Calculated properties

amorphous InGaZnO4 (cooled at 3 K/ps), O atom (bonded to 2 In and 2 Zn; 2.34 Å from the defect) at interstitial H (charge -1; as H on metal; nearest metals Zn at 1.8 Å, In at 2.0 Å, In at 2.4 Å, Ga at 2.7 Å and Ga at 2.7 Å); LAK on r²SCAN geometries (remark: such values missed their lab check; a learned potential made the glass; usually not the lowest form at this charge); ¹⁷O NMR quadrupolar coupling parameter C_Q: 2.30 MHz